Tb3RhGe3 (C2/m, #12) by r²SCAN (remark: 4f moments left out) => magnetic moment per atom 0.0 Bohr magnetons per atom
ferrite (Fe) by r²SCAN+rVV10 => magnetic moment per atom 2.6 Bohr magnetons per atom [measured: saturation moment per atom 2.22 μB (from saturation magnetisation)]
Fe11O12 (P-1, #2) by r²SCAN+U => magnetic moment per atom 0.0 Bohr magnetons per atom
Ba2HgO2I2 (C2/m, #12) by HSEsol => magnetic moment per atom 0.0 Bohr magnetons per atom